{"formula": "Mo3Al", "sg": "Pm-3n", "case": "interstitial P, under 1 bar each of PH3 and H2, if no compound forms", "xc": "RPBE on rescaled r2SCAN geometries", "remark": "not checked against measurements", "log₁₀ ceq (dissolved P atoms per host atom, T = 100 °C)": -54.6, "log₁₀ ceq (dissolved P atoms per host atom, T = 400 °C)": -29.8, "log₁₀ ceq (dissolved P atoms per host atom, T = 800 °C)": -18.2}
{"formula": "IrSi", "sg": "Pnma, no. 62", "case": "interstitial P atom, P on the Si site with the host atom pushed off it, p(PH₃) = p(H₂) = 1 bar, assuming no compound formation", "xc": "r2SCAN", "remark": "not checked against measurements; the lowest interstitial has a host atom off its site, which may take a high barrier to reach; in the undisturbed crystal it would dissolve less, bind to vacancies more strongly and perhaps move faster", "log₁₀ ceq (dissolved P atoms per host atom, T = 100 °C)": -25.2, "log₁₀ ceq (dissolved P atoms per host atom, T = 400 °C)": -13.6, "log₁₀ ceq (dissolved P atoms per host atom, T = 800 °C)": -8.0}
{"formula": "Ta", "sg": "Im3̄m, no. 229", "case": "interstitial P atom, P_P2 = 1 bar, solid solution only, compounds not considered", "xc": "r2SCAN", "remark": "not checked against measurements; beyond the dilute limit, so only a formal value", "log₁₀ ceq (dissolved P atoms per host atom, T = 100 °C)": 6.2, "log₁₀ ceq (dissolved P atoms per host atom, T = 400 °C)": 1.4, "log₁₀ ceq (dissolved P atoms per host atom, T = 800 °C)": -0.8}
{"formula": "Al", "sg": "Fm3̄m, no. 225", "case": "interstitial P atom, P_P2 = 1 bar, solid solution only, compounds not considered", "xc": "r2SCAN", "remark": "not checked against measurements", "log₁₀ ceq (dissolved P atoms per host atom, T = 100 °C)": -26.9, "log₁₀ ceq (dissolved P atoms per host atom, T = 400 °C)": -16.6, "log₁₀ ceq (dissolved P atoms per host atom, T = 800 °C)": -11.7}
{"formula": "TiSi", "sg": "Pnma, no. 62", "case": "interstitial P atom, P_PH₃ = P_H₂ = 1 bar, solid solution only, compounds not considered", "xc": "PBEsol on rescaled r2SCAN geometries", "remark": "not checked against measurements", "log₁₀ ceq (dissolved P atoms per host atom, T = 100 °C)": -33.9, "log₁₀ ceq (dissolved P atoms per host atom, T = 400 °C)": -18.6, "log₁₀ ceq (dissolved P atoms per host atom, T = 800 °C)": -11.4}
{"formula": "VSi2", "sg": "P6222", "case": "interstitial P, under 1 bar of P2, if no compound forms", "xc": "r2SCAN+rVV10 on rescaled r2SCAN geometries", "remark": "not checked against measurements", "log₁₀ ceq (dissolved P atoms per host atom, T = 100 °C)": -45.4, "log₁₀ ceq (dissolved P atoms per host atom, T = 400 °C)": -27.6, "log₁₀ ceq (dissolved P atoms per host atom, T = 800 °C)": -19.3}
{"formula": "Ni", "sg": "Fm3̄m, no. 225", "case": "vacancy-trapped phosphorus, FM order, vacancy fraction at its equilibrium value, P_P2 = 1 bar, formation of compound phases not considered", "xc": "RPBE", "remark": "not checked against measurements; beyond the dilute limit, so only a formal value", "log₁₀ ceq (dissolved P atoms per host atom, T = 100 °C)": 16.1, "log₁₀ ceq (dissolved P atoms per host atom, T = 400 °C)": 7.2, "log₁₀ ceq (dissolved P atoms per host atom, T = 800 °C)": 3.2}